formula	space group	case	functional	remark	result
wurtzite GaN	P6₃mc	v_Ga, charge -1, spin 1, about Cs symmetry, nucleus: Ga with 4 N at 1.92 to 1.95 Å, 1.92 Å from the atom with the most spin, mean of 4 alike	PBEsol on HSE06 geometries	the isotropic part lacks core polarization	isotropic hf interaction constant a of ⁶⁹Ga -40.5 MHz; ⁶⁹Ga anisotropic hyperfine parameter b (A∥ = a + 2b) 0.41 MHz
additional Cl atom in a-Ti₃₅Si₂₂N₄₃	-	in one cell, at the highest saddle of the easiest endless path, with nearby atoms Ti 2.37, Ti 2.38, N 2.42, N 2.42, Ti 2.44, N 2.49, Ti 2.55 Å away	r2SCAN	a learned potential made the glass; no mode is imaginary here, as the unstable one also moves the host	lowest of the three Cl vibrational frequencies with host atoms fixed 211 1/cm; rigid-host ν_vib(Cl) for the middle of the three modes 326 1/cm; ν_max of the three Cl modes (host fixed) 363 1/cm
a-InGaZnO (In:Ga:Zn = 2:1:2)	-	Zn atom (bonded to 4 O; 3.72 Å from the defect) at an O vacancy (charge +2; the missing O was bonded to 3 In; nearest metals In at 2.2 Å, In at 2.9 Å, In at 3.0 Å, Zn at 3.1 Å and Ga at 3.6 Å)	LAK on r²SCAN geometries	such values missed their lab check; a learned potential made the glass	⁶⁷Zn C_Q -31.0 MHz
gas-phase dissociative electron attachment e⁻ + SiMe2(iPr) → SiMe2 + iPr⁻	-	-	PBE0-D3(BJ)//ωB97X-D3(BJ)	not checked against measurements	thermodynamic threshold (T = 0 K) 2.85 eV
splitting of the silicon–nitrogen bond of Si(OH)₂-NH in the Si(OH)₂NH(SiH₂NH)₂ ring, a molecular model of silicon nitride, through H₃O⁺-mediated acid hydrolysis in water	-	with 3 extra explicit water molecules and 1 M etchant, via an associative route	PBE0-D3(BJ)/SMD//B3LYP-D4	this method missed its lab check; ωB97M-V's Si-N barriers are far below those from measured etch rates	Δ‡G at 25 °C (greatest increase from the reactants or any preceding local minimum) 40.9 kJ mol⁻¹; decadic logarithm of the Eyring–Polanyi rate per bond in s⁻¹ at 25 °C with etchant at 1 mol dm⁻³ 5.6
gaseous Nb(NtBu)H	-	name: (tert-butylimido)hydridoniobium	r²SCAN-D4//ωB97X-D3(BJ)	not checked against measurements	ionisation energy (vertical) 6.69 eV; adiabatic ionization potential 6.62 eV; EA (vertical) 0.58 eV
the aqueous equilibrium [TiF(OH)(H2O)4]²⁺ ⇌ [TiOF(H2O)4]⁺ + H⁺	-	-	r²SCAN-D4/SMD//B3LYP-D4 with 12 explicit outer waters	the same calculation in ωB97M-V/SMD missed its lab check; the method's mean absolute error on like measurements is 2.6 log units; a structure keeps a stray imaginary mode	pK_a at 25 °C 0.4
the gas-phase dissociative electron attachment e⁻ + CF2ICF2I → CF2I⁻ + CF2I	-	parent molecule: tetrafluoro-1,2-diiodoethane	CCSD(T)//ωB97X-D3(BJ)	not checked against measurements	thermodynamic threshold (T = 0 K) 1.19 eV
freestanding (101)-oriented tetragonal Hf₀.₅Zr₀.₅O₂ (P42/nmc) thin film with a thickness of 5 cation layers	-	uncapped, strained +3% along both in-plane axes, Hf and Zr each occupying every other cation plane, face indexed on a 3.6 × 3.6 × 5.2 Å lattice	r²SCAN+rVV10	not checked against measurements	in-plane stress along the 7.37 Å cell edge in the bulk crystal at the same strain (tensile positive) 8.69 GPa; in-plane normal stress of the equally strained bulk transverse to the 7.37 Å lattice vector (positive in tension) 3.81 GPa; absolute in-plane shear stress of the equally strained bulk along the 7.37 Å lattice vector 0.00 GPa
monoclinic HfO₂	P2₁/c	As_Hf	HSE06	-	shortest As–O separation, defect charge +1 1.80 Å; As dopant offset from the lattice site at q = +1 0.25 Å; shortest As–O separation, defect charge -1 1.82 Å; As dopant offset from the lattice site at q = -1 0.38 Å
amorphous Ga-Zn oxide (Ga:Zn = 2:1)	-	O atom (neighbours Ga at 1.84 Å (which has 4 O), Ga at 1.87 Å (5 O), Zn at 2.08 Å (4 O), Zn at 2.17 Å (5 O); 2.47 Å from the defect) at an O vacancy (charge +2; the missing O was bonded to 3 Ga; nearest metals Ga at 2.4 Å, Ga at 2.5 Å, Ga at 2.6 Å, Ga at 2.8 Å and Zn at 3.0 Å)	r2SCAN	not checked against measurements; a learned potential made the glass; includes a lasting rearrangement of the glass; without the cell's charged background, about 0.2 eV higher per unit of positive charge; with the core hole its sign may differ	initial-state contribution to the O 1s binding energy shift from the average over O atoms in the defect-free film 0.04 eV; O 1s binding energy shift without final-state effects, relative to the same atom in the absence of the defect 0.46 eV
monoclinic ZnGaInO₄	P2/m	S_O, with an ordered cation distribution, O site with local environment 2 Ga + 2 Zn, mean neighbour distance 1.99 Å, net spin moment 1 μB when the charge is +3 and 0 μB when it is +2, in a metastable geometry when it is +3	DD-r²SCAN	one charge is never the lowest (negative U); an unsure charge correction; such barriers missed their lab check, and real ones can be far lower	classical electron capture barrier at charge +3 from the configuration coordinate diagram 1.82 eV; electron capture barrier from Marcus theory (initial charge state +3) 1.41 eV; classical activation energy for hole capture at charge +2, from the CC diagram 0.03 eV; non-radiative hole-capture barrier by Marcus theory, starting from charge state +2 0.04 eV